Crystal & Space group & System & Method & Calculated band-gap energy [eV] \\
\hline
Mg$_{2}$Cu$_{3}$S$_{4}$Te & R3m & -1.5% [0001] uniaxial strain & HSE06 & 0.0 \\
LiYPtPb & F-43m & on the lattice of LiYPtSn & r²SCAN-L & 0.5 \\
Ca2OTe & P4/nmm & - & HSE06 & 2.8 \\
BaPt2As2 & I4/mmm & - & AM05 & 0.0 \\